First-principles data

Task: estimate the r²SCAN + Boltzmann transport with a constant mean free path result for CaNiIn2 in Cmcm, No. 63 (r2SCAN-optimized geometry with lattice parameters a < c < b) (remark: not checked against measurements).
Answer: Δρ_⊥/ρ_0 (orbital, averaged over three axes, Bλ = 100 T·nm) 2.3 %, Δρ_⊥/ρ_0 (orbital, averaged over three axes, Bλ = 1000 T·nm) 50 %, relative resistivity change from orbital motion in a longitudinal magnetic field, averaged over three axes at Bℓ = 100 T nm 0.72 % and relative resistivity change from orbital motion in a longitudinal magnetic field, averaged over three axes at Bℓ = 1000 T nm 17 %

Task: estimate the HSE06 + Boltzmann transport with a constant mean free path result for L12 Mg3In in Pm-3m, No. 221 (structure optimized with r2SCAN) (remark: not checked against measurements).
Answer: Δρ_⊥/ρ_0 (orbital, averaged over three axes, Bλ = 100 T·nm) 2.4 %, Δρ_⊥/ρ_0 (orbital, averaged over three axes, Bλ = 1000 T·nm) 49 %, relative resistivity change from orbital motion in a longitudinal magnetic field, averaged over three axes at Bℓ = 100 T nm 1.8 % and relative resistivity change from orbital motion in a longitudinal magnetic field, averaged over three axes at Bℓ = 1000 T nm 30 %

Q: What does LAK + Boltzmann transport with a constant mean free path give for YCoIn5 in P4/mmm, No. 123 (structure optimized with r2SCAN) (remark: not checked against measurements)?
A: The Δρ_⊥/ρ_0 (orbital, averaged over three axes, Bλ = 100 T·nm) is 1.6 %, the Δρ_⊥/ρ_0 (orbital, averaged over three axes, Bλ = 1000 T·nm) is 40 %, the relative resistivity change from orbital motion in a longitudinal magnetic field, averaged over three axes at Bℓ = 100 T nm is 0.49 % and the relative resistivity change from orbital motion in a longitudinal magnetic field, averaged over three axes at Bℓ = 1000 T nm is 10 %.

Task: estimate the LAK + Boltzmann transport with a constant mean free path result for AuBe5 in F-43m, No. 216 (structure optimized with r2SCAN) (remark: not checked against measurements).
Answer: Δρ_⊥/ρ_0 (orbital, averaged over three axes, Bλ = 100 T·nm) 0.30 %, Δρ_⊥/ρ_0 (orbital, averaged over three axes, Bλ = 1000 T·nm) 17 %, relative resistivity change from orbital motion in a longitudinal magnetic field, averaged over three axes at Bℓ = 100 T nm 0.27 % and relative resistivity change from orbital motion in a longitudinal magnetic field, averaged over three axes at Bℓ = 1000 T nm 8.6 %

Task: estimate the r²SCAN + Boltzmann transport with a constant mean free path result for IrTe2 in C2, No. 5 (structure optimized with r2SCAN, axes chosen so that c > a > b) (remark: not checked against measurements; without dispersion, so weakly bound layers or chains may lie too far apart).
Answer: Δρ_⊥/ρ_0 (orbital, averaged over three axes, Bλ = 100 T·nm) 3.8 %, Δρ_⊥/ρ_0 (orbital, averaged over three axes, Bλ = 1000 T·nm) 150 %, relative resistivity change from orbital motion in a longitudinal magnetic field, averaged over three axes at Bℓ = 100 T nm 2.4 % and relative resistivity change from orbital motion in a longitudinal magnetic field, averaged over three axes at Bℓ = 1000 T nm 39 %

Task: estimate the LAK + Boltzmann transport with a constant mean free path result for Li2Pd in P6/mmm (r2SCAN structure) (remark: not checked against measurements; the lattice has imaginary phonons at 295 K in one or more functionals).
Answer: Δρ_⊥/ρ_0 (orbital, averaged over three axes, Bλ = 100 T·nm) 0.35 %, Δρ_⊥/ρ_0 (orbital, averaged over three axes, Bλ = 1000 T·nm) 17 %, relative resistivity change from orbital motion in a longitudinal magnetic field, averaged over three axes at Bℓ = 100 T nm 0.15 % and relative resistivity change from orbital motion in a longitudinal magnetic field, averaged over three axes at Bℓ = 1000 T nm 6.8 %

Q: What does PBEsol + Boltzmann transport with a constant mean free path give for Ni3Pb2S2 in R-3m (r2SCAN structure) (remark: not checked against measurements)?
A: The Δρ_⊥/ρ_0 (orbital, averaged over three axes, Bλ = 100 T·nm) is 3.2 %, the Δρ_⊥/ρ_0 (orbital, averaged over three axes, Bλ = 1000 T·nm) is 96 %, the relative resistivity change from orbital motion in a longitudinal magnetic field, averaged over three axes at Bℓ = 100 T nm is 1.4 % and the relative resistivity change from orbital motion in a longitudinal magnetic field, averaged over three axes at Bℓ = 1000 T nm is 24 %.

Task: estimate the LAK + Boltzmann transport with a constant mean free path result for Re3N in P-6m2, No. 187 (structure optimized with r2SCAN) (remark: not checked against measurements).
Answer: Δρ_⊥/ρ_0 (orbital, averaged over three axes, Bλ = 100 T·nm) 0.21 %, Δρ_⊥/ρ_0 (orbital, averaged over three axes, Bλ = 1000 T·nm) 9.3 %, relative resistivity change from orbital motion in a longitudinal magnetic field, averaged over three axes at Bℓ = 100 T nm 0.053 % and relative resistivity change from orbital motion in a longitudinal magnetic field, averaged over three axes at Bℓ = 1000 T nm 2.3 %

Q: What does r²SCAN + Boltzmann transport with a constant mean free path give for Cu3Au-type ZrPt3 (structure optimized with r2SCAN) (remark: not checked against measurements)?
A: The Δρ_⊥/ρ_0 (orbital, averaged over three axes, Bλ = 100 T·nm) is 1.2 %, the Δρ_⊥/ρ_0 (orbital, averaged over three axes, Bλ = 1000 T·nm) is 69 %, the relative resistivity change from orbital motion in a longitudinal magnetic field, averaged over three axes at Bℓ = 100 T nm is 0.058 % and the relative resistivity change from orbital motion in a longitudinal magnetic field, averaged over three axes at Bℓ = 1000 T nm is 0.61 %.

Task: estimate the PBEsol + Boltzmann transport with a constant mean free path result for YPb2 in Cmcm, No. 63 (r²SCAN meta-GGA geometry, axes labelled b, a, c from longest to shortest) (remark: not checked against measurements).
Answer: Δρ_⊥/ρ_0 (orbital, averaged over three axes, Bλ = 100 T·nm) 2.8 %, Δρ_⊥/ρ_0 (orbital, averaged over three axes, Bλ = 1000 T·nm) 60 %, relative resistivity change from orbital motion in a longitudinal magnetic field, averaged over three axes at Bℓ = 100 T nm 1.4 % and relative resistivity change from orbital motion in a longitudinal magnetic field, averaged over three axes at Bℓ = 1000 T nm 27 %

Q: What does LAK + Boltzmann transport with a constant mean free path give for B33 HfNi (r2SCAN-optimized geometry with lattice parameters a < c < b) (remark: not checked against measurements)?
A: The Δρ_⊥/ρ_0 (orbital, averaged over three axes, Bλ = 100 T·nm) is 1.0 %, the Δρ_⊥/ρ_0 (orbital, averaged over three axes, Bλ = 1000 T·nm) is 35 %, the relative resistivity change from orbital motion in a longitudinal magnetic field, averaged over three axes at Bℓ = 100 T nm is 0.57 % and the relative resistivity change from orbital motion in a longitudinal magnetic field, averaged over three axes at Bℓ = 1000 T nm is 17 %.

Q: What does PBEsol + Boltzmann transport with a constant mean free path give for ScIr3B4 in P63/m (r2SCAN structure) (remark: not checked against measurements)?
A: The Δρ_⊥/ρ_0 (orbital, averaged over three axes, Bλ = 100 T·nm) is 2.8 %, the Δρ_⊥/ρ_0 (orbital, averaged over three axes, Bλ = 1000 T·nm) is 94 %, the relative resistivity change from orbital motion in a longitudinal magnetic field, averaged over three axes at Bℓ = 100 T nm is 0.80 % and the relative resistivity change from orbital motion in a longitudinal magnetic field, averaged over three axes at Bℓ = 1000 T nm is 13 %.